First-principles data

compound, case, functional, remark, stable charge state across the In0.5Ga0.5As band gap [e]
"V_O–F pair near the Al2O3/In0.5Ga0.5As(001) heterointerface, cation-terminated substrate", "0.1 Å into the In0.5Ga0.5As from interface 1, its upper cation-terminated (001) face against Al2O3", HISS, one site in one model; shallow levels aren't counted; includes a wider rearrangement of the stack, 1